## clean GaAs(001)-c(4×4)β, reaction SiH4(g) → SiH3* + H* (dissociative adsorption) at the two atoms of one dimer (bare As and bare As), the dimer is the middle one of its block, 1.28 nm² cell
transition-state theory on rev-vdW-DF2//r2SCAN+rVV10 results
remark: r2SCAN+rVV10 missed its lab check on barriers
log10 r (r in s⁻¹ per free site), from the gas phase at 1 Torr and 400 °C: -7.4
log10 r (r in s⁻¹ per free site), from the gas phase at 1 Torr and 550 °C: -5.4
log10 r (r in s⁻¹ per free site), from the gas phase at 1 Torr and 700 °C: -4.0
log10 k (s⁻¹) for barrier crossing from the adsorbed state, 400 °C: 0.0

## non-crystalline HfO₂ with 6.7 surface OH groups per square nanometer, reaction O-H* + HfI4 → O-HfI3* + HI at a full inhibitor layer of bis(dimethylamino)dimethylsilane (bound by SiMe2(NMe2)2 + H* → SiC4H12N* + C2H7N; 1.7 per nm²), 1.19 nm² cell
rev-vdW-DF2//r2SCAN+rVV10 results
remark: not checked against measurements; includes a rearrangement of the surface; one patch of a glass that a learned potential made; other bonds change too
ΔE_rxn (separated reactants → separated products): -1.92 eV